r²SCAN+U predicts that Co8(TeO4)(SO4)7 [#6] has a formation energy of -1.48 eV/atom.
r²SCAN predicts that Zr15N16 [P-1] has a formation energy of -1.91 eV/atom.
r²SCAN+rVV10 gives Al4SeS3 [P63/mmc] a formation energy of -0.96 eV/atom.
r²SCAN+D4 predicts that VO2F·H2O [P1] has a formation energy of -1.98 eV/atom.
r²SCAN predicts that Cs2La4O4Te3 [#139] has a formation energy of -2.74 eV/atom.
r²SCAN predicts that Ba8SrMg3Si6O24 [P31m] (no spin) has a formation energy of -3.22 eV/atom.
r²SCANh predicts that Ag3AuIn2(SO4)6 [#2] has a formation energy of -1.27 eV/atom.
r²SCAN gives Zr2N [#227] a formation energy of -1.28 eV/atom.
r²SCAN predicts that BiCu16Hg8Si7Te31I [#8] has a formation energy of -0.14 eV/atom.
r²SCAN+rVV10 predicts that WF4 [Immm] has a formation energy of -2.56 eV/atom.
r²SCAN gives In17PaMo2TcO36 [P1] a formation energy of -1.97 eV/atom.
r²SCAN gives Sc3Hg2C2 [#166] (spin polarisation off) a formation energy of -0.56 eV/atom.
r²SCAN gives Mn4NiBiTe [#46] a formation energy of -0.17 eV/atom.
r²SCAN+rVV10 gives ZrTiFeNiSb2 [#24] a formation energy of -0.62 eV/atom.
r²SCAN+rVV10 predicts that Cs2ZnSnSe4 [#121] has a formation energy of -1.01 eV/atom.
r²SCAN+U predicts that GdTi(BO3)2 [#2] has a formation energy of -3.16 eV/atom.